| formula | symmetry | functional | result |
|---|---|---|---|
| Hf3Pd2Pt | P2_1/m, No. 11 | r²SCAN | formation energy -0.86 eV per atom |
| antiperovskite InNTb3 | - | r²SCAN | absorption of a small sphere in water (400 to 700 nm) 15 μm²/μm³; absorption of a small sphere in water (700 to 1350 nm) 2.0 μm²/μm³ |
| FeO8P2Te | P-1, No. 2 | r2SCAN+U | elastic constant (C24) -0.6 GPa; elastic constant (C25) -4.7 GPa; elastic constant (C26) 4.1 GPa; elastic constant (C34) 0.8 GPa; elastic constant (C35) -20.2 GPa; elastic constant (C36) 3.7 GPa |
| AgF2O6S2 | P2_1/c, No. 14 | r²SCAN | magnetisation 0.071 T |